{"compound": "Cu (110) with an YSe (100) overlayer, fit 4", "method": "r2SCAN+rVV10", "separation work [J/m^2]": 1.69, "smallest cross-interface atomic separation [Å]": 2.65, "work function difference (YSe minus Cu) [eV]": -1.72}
{"compound": "film of W (110) on TaN (101̄0) (tungsten carbide structure)", "method": "r2SCAN+rVV10", "ideal work of separation (W_sep) [J/m^2]": 3.62, "effective work of adhesion min(W_sep, 2γ_metal) [J/m^2]": 3.62, "wetting angle [degrees]": 94.3, "interface spacing [Å]": 1.82}
{"compound": "ZnSe (100) with a Cu₂ZnSnSe₄ (100) overlayer", "method": "r2SCAN+rVV10", "separation work [J/m^2]": 1.74, "smallest cross-interface atomic separation [Å]": 2.36, "dipole potential step across the interface [eV]": -1.26}
{"compound": "NaI (110) with an YNiSb (110) overlayer, fit 2", "method": "r2SCAN+rVV10", "separation work [J/m^2]": 1.14, "smallest cross-interface atomic separation [Å]": 2.78, "dipole potential step across the interface [eV]": 0.916}
{"compound": "trigonal Pr₂O₃ (0001) with a BaMg₂P₂ (0001) overlayer", "method": "r2SCAN+rVV10", "separation work [J/m^2]": 1.13, "smallest cross-interface atomic separation [Å]": 2.00, "dipole potential step across the interface [eV]": 0.279}
{"compound": "SrAgP (101̄4) with a Te₂SO₇ (010) overlayer, fit 2", "method": "r2SCAN+rVV10", "separation work [J/m^2]": 1.13, "smallest cross-interface atomic separation [Å]": 2.44, "dipole potential step across the interface [eV]": 3.25}
{"compound": "AlInP₂ (100) [zincblende (110)] with a Sr (101̄1) overlayer", "method": "r2SCAN+rVV10", "remark": "this method failed a lab check: work of separation", "separation work [J/m^2]": 1.58}
{"compound": "P63/mmc Ti2AlN(0001) on R-3m GaGeTe(0001)", "method": "r2SCAN+rVV10", "remark": "this method failed a lab check: work of separation", "separation work [J/m^2]": 1.51}
{"compound": "Immm Rb2PtS2(011) on Fm-3m MgO(100)", "method": "r2SCAN+rVV10", "separation work [J/m^2]": 0.371, "smallest cross-interface atomic separation [Å]": 2.98, "dipole potential step across the interface [eV]": -0.830}
{"compound": "LiGa (100) with a ScPt (110) overlayer", "method": "r2SCAN+rVV10", "separation work [J/m^2]": 1.93, "smallest cross-interface atomic separation [Å]": 2.41, "work function difference (ScPt minus LiGa) [eV]": -0.0836}
{"compound": "SiGe (110) with an AlB₂ (0001) overlayer", "method": "r2SCAN+rVV10", "remark": "this method failed a lab check: work of separation", "separation work [J/m^2]": 1.87}
{"compound": "ScGe (001) with a LuIr₂ (110) overlayer", "method": "r2SCAN+rVV10", "separation work [J/m^2]": 4.03, "smallest cross-interface atomic separation [Å]": 2.42, "work function difference (LuIr₂ minus ScGe) [eV]": 0.898}